Simulation summary

| Crystal | Symmetry | Case | Functional | Remark | Result |
|---|---|---|---|---|---|
| orthorhombic Ge2N2O | Cmc21 | - | HSE03 | - | theoretical Eg 3.70 eV |
| tetragonal cesium strontium arsenide (Cs5Sr2As3) | I4/mmm | ε_biax = +0.75% in the (100) plane | PET-MAD-S 1.6 (machine-learned potential) | - | strain energy 0.508 meV per atom; average in-plane stress (σxx + σyy)/2 (tensile > 0) 0.247 GPa |
| rhombohedral B6P | R-3m | ε_biax = +2% in the (10-10) plane, all other strains zero | PBEsol | - | static k value 7.9 |
| trigonal magnesium cadmium telluride (MgCdTe2) | P3m1 | - | PET-OMat-S+D3(BJ) (machine-learned potential) | without LO-TO splitting | highest optical phonon frequency at Γ 252 cm-1 |